Simulation summary

NiAu2F12 (R-3)
functional: r2SCAN+rVV10
shear modulus G: 16 GPa
modulus of elasticity: 41 GPa

Cr2 Cu1 K1 O4 (P3̄m1)
functional: r2SCAN+U
shear modulus G: 66 GPa
modulus of elasticity: 171 GPa

Hf11 N12 (P3̄m1)
functional: r²SCAN
shear modulus G: 127 GPa
modulus of elasticity: 326 GPa

C1 Hf2 N2 Sc1 (P4/nmm)
functional: r²SCAN
shear modulus G: 195 GPa
modulus of elasticity: 463 GPa

Al2 Co1 Ga1 (P4₂/mnm)
functional: r2SCAN+rVV10
shear modulus G: 74 GPa
modulus of elasticity: 185 GPa

As4 Cu3 La3 (I4̄3d)
functional: r2SCAN+rVV10
shear modulus G: 50 GPa
modulus of elasticity: 126 GPa

Co1 Nb1 Ni1 Si2 Ti1 (Pmn2₁)
functional: r²SCAN
shear modulus G: 126 GPa
modulus of elasticity: 315 GPa

S2 Sc4 Si1 (Cmcm)
functional: r²SCAN
shear modulus G: 52 GPa
modulus of elasticity: 132 GPa

As1 Se2 Si1 Zr2 (P2₁/m)
functional: r²SCAN
shear modulus G: 56 GPa
modulus of elasticity: 141 GPa

Al1 C2 Lu2 Ta1 (P6₃/mmc)
functional: r²SCAN
shear modulus G: 90 GPa
modulus of elasticity: 219 GPa

Co2 Fe3 Li3 O8 (Im3̄m)
functional: r2SCAN+U
shear modulus G: 80 GPa
modulus of elasticity: 204 GPa

C1 Cl1 Ta2 (R3̄m)
functional: r²SCAN
shear modulus G: 45 GPa
modulus of elasticity: 112 GPa

Bi1 O3 Sc1 (Pnma)
functional: r²SCAN
shear modulus G: 59 GPa
modulus of elasticity: 149 GPa

Mo2 O11 V2 (P2₁/m)
functional: r²SCAN
shear modulus G: 37 GPa
modulus of elasticity: 88 GPa

KBiO3 (Pn-3)
functional: r²SCAN
shear modulus G: 32 GPa
modulus of elasticity: 82 GPa

Bi1 Ru1 S1 (Pc)
functional: r²SCAN
shear modulus G: 76 GPa
modulus of elasticity: 190 GPa